Computed values

SiC (P6_3mc), N in an interstitial site at the Si core of the sessile vacancy-type Frank partial, 4H, 1/4[0001] Burgers vector, ⟨11-20⟩ line, (0001) fault, lowest core configuration found, one defect per 12.3 Å of dislocation line / HSE06 on r2SCAN geometries (remark: the same calculation in r2SCAN missed its lab check in Si; the clean core has a lower form, which was corrected for) / binding energy to the dislocation (positive if they attract, Fermi level 0.59 eV above the valence band) 5.37 eV / binding energy to the dislocation (positive if they attract, Fermi level 2.27 eV above the valence band) 5.09 eV
GaAs (F-43m), Mn_Ga at the Ga core of the Lomer edge dislocation, Burgers vector 1/2⟨110⟩, line along ⟨110⟩, glide plane (001), core structure: 5/7 ring, one defect per 16.0 Å of line / r²SCAN (remark: this method missed its lab check in Si; may be much too strong, as the cell's other dislocations add to the shear; the crystal between the cell's cores is strongly sheared) / binding energy to the dislocation (positive if they attract, charge 0) 0.53 eV